First-principles data

## substitutional Te on the S sublattice next to an adjacent V_S in the same S sublayer of unsupported monolayer 2H-MoS2
r2SCAN+rVV10 results
remark: not checked against measurements
pair binding energy (neutral pair from neutral constituents, > 0 is attractive): 0.04 eV